- Pd2Si (palladium silicide) [P-62m], Cl_{i} diffusion, kick-out of Pd by Cl en route, slow direction, weak anisotropy: r2SCAN + harmonic transition-state theory (remark: not checked against measurements; the whole cell distorts at a saddle, so it may depend much on the cell's size; the small cell strains the saddle, raising its energy; the barrier within one plane is at rougher settings; one hop wasn't confirmed by a DFT saddle, so a barrier may be higher; a lower path may have been missed) log₁₀[D(100 °C)/(m² s⁻¹)] -35.8, log₁₀[D(400 °C)/(m² s⁻¹)] -22.5, log₁₀[D(800 °C)/(m² s⁻¹)] -16.6, diffusion activation energy Q (from the slope of the Arrhenius plot at 400 °C) 2.09 eV, log10 of the diffusion pre-exponential factor D0 (m²/s) at 400 °C -6.8